Calculated properties

[GGA-PBEsol] Al₂TiHf (space group P4/mmm): elastic constant C13 = 88.85 GPa, elastic constant C33 = 171.6 GPa, elastic constant C44 = 112.0 GPa, Poisson's ratio (Hill average) = 0.258, longitudinal speed of sound in a polycrystal = 5.532 km/s, transverse speed of sound in a polycrystal = 3.159 km/s
[GGA-PBEsol] GaLa₂Te (space group P4/mmm): elastic constant C13 = 13.68 GPa, elastic constant C33 = 145.8 GPa, elastic constant C44 = 14.48 GPa, Drude plasma energy (mean over directions) = 3.184 eV, Drude plasma energy (in the basal plane) = 2.985 eV, Drude plasma energy (along c) = 3.548 eV
[GGA-PBEsol] AlBa₃O₄F (space group I4/mcm): elastic constant C13 = 62.64 GPa, elastic constant C33 = 158.0 GPa, elastic constant C44 = 50.41 GPa, Poisson's ratio (Hill average) = 0.296, longitudinal speed of sound in a polycrystal = 4.914 km/s, transverse speed of sound in a polycrystal = 2.646 km/s
[r²SCAN] AuAg₂Zr (space group I4/mmm): elastic constant C13 = 117.7 GPa, elastic constant C33 = 147.0 GPa, elastic constant C44 = 65.95 GPa, Poisson's ratio (Hill average) = 0.368, longitudinal speed of sound in a polycrystal = 3.997 km/s, transverse speed of sound in a polycrystal = 1.825 km/s
[GGA-PBEsol] ZnBeSi₂P₄ (space group I4̄): elastic constant C13 = 66.60 GPa, elastic constant C33 = 156.6 GPa, elastic constant C44 = 78.06 GPa, Poisson's ratio (Hill average) = 0.232, longitudinal speed of sound in a polycrystal = 7.699 km/s, transverse speed of sound in a polycrystal = 4.546 km/s
[GGA-PBEsol] Zn₄MgS₅ (space group R3m): elastic constant C13 = 45.02 GPa, elastic constant C33 = 132.9 GPa, elastic constant C44 = 23.90 GPa, Poisson's ratio (Hill average) = 0.324, longitudinal speed of sound in a polycrystal = 5.508 km/s, transverse speed of sound in a polycrystal = 2.812 km/s
[HSE12s] AgCuTi (space group I4mm): elastic constant C13 = 82.43 GPa, elastic constant C33 = 160.1 GPa, elastic constant C44 = 59.21 GPa, largest spin moment on one atom = 0.878 μB, Poisson's ratio (Hill average) = 0.338
[vdW-DF-cx] PbInIr₂ (space group P4/mmm): elastic constant C13 = 151.5 GPa, elastic constant C33 = 240.2 GPa, elastic constant C44 = 42.41 GPa, Poisson's ratio (Hill average) = 0.373, longitudinal speed of sound in a polycrystal = 3.786 km/s, transverse speed of sound in a polycrystal = 1.702 km/s
[GGA-PBEsol] TiRhPtIn (space group I-4m2): elastic constant C13 = 160.1 GPa, elastic constant C33 = 311.4 GPa, elastic constant C44 = 87.05 GPa, Drude plasma energy (mean over directions) = 2.369 eV, Drude plasma energy (along c) = 3.293 eV, resistivity times mean free path, ρλ (mean over directions) = 32.28 10⁻¹⁶ Ω m²
[GGA-PBEsol] AgLiCl₂ (space group I4̄2d): elastic constant C13 = 27.15 GPa, elastic constant C33 = 31.74 GPa, elastic constant C44 = 5.85 GPa, Poisson's ratio (Hill average) = 0.426, longitudinal speed of sound in a polycrystal = 3.221 km/s, transverse speed of sound in a polycrystal = 1.158 km/s
[r²SCAN] cesium dichlorobromide (CsBrCl₂) (space group R3̄m): elastic constant C13 = 3.26 GPa, elastic constant C33 = 39.39 GPa, elastic constant C44 = 4.59 GPa, Poisson's ratio (Hill average) = 0.278, longitudinal speed of sound in a polycrystal = 2.492 km/s, transverse speed of sound in a polycrystal = 1.382 km/s
[GGA-PBEsol] Pb₂Cs₂O₃ (space group R3̄m): elastic constant C13 = 4.06 GPa, elastic constant C33 = 37.68 GPa, elastic constant C44 = 7.67 GPa, Poisson's ratio (Hill average) = 0.234, longitudinal speed of sound in a polycrystal = 2.530 km/s, transverse speed of sound in a polycrystal = 1.492 km/s